First-principles data

[r²SCAN] NiRhZn2 (P4/mmm): average Bader charge of Ni = -0.13 e, average Bader charge of Rh = -0.59 e, average Bader charge of Zn = 0.36 e
[r²SCAN] ordered Zr2Se2.5S0.5 (C2/m): formation energy = -1.59 eV atom⁻¹
[HSE06] magnesium indium sulfide (MgIn2S4) (P4122): theoretical smallest valence-to-conduction band separation at the same k-point = 2.17 eV, theoretical fundamental gap including spin–orbit effects = 2.05 eV
[r²SCAN] Ba3BiO6 (P21/c): V_zz at the Bi nucleus = -9.84 ×10²¹ V/m², Bi-site field-gradient asymmetry parameter = 0.53, unsigned quadrupole coupling constant (QCC) of Bi = 100 MHz, highest zero-field quadrupole resonance frequency of the Bi nuclei = 16.3 MHz
[r²SCAN+rVV10] KSn2Cl5 (I4/mcm): elastic stiffness C11 = 36.2 GPa, elastic stiffness C12 = 13.4 GPa, elastic stiffness C13 = 10.4 GPa, elastic stiffness C33 = 25.1 GPa, elastic stiffness C44 = 10.1 GPa, elastic stiffness C66 = 15.3 GPa
[r²SCAN] Sc4SnC2Te (P-6m2): atomic volume = 18.3 Å^3/atom
[HSE06] KInGe2O6 (C2/c): theoretical VBM–CBM gap = 4.36 eV
[r²SCAN+U+rVV10] PbMoCl6 (C2/c): splitting between the top valence band and the next same-spin band = 0.10 eV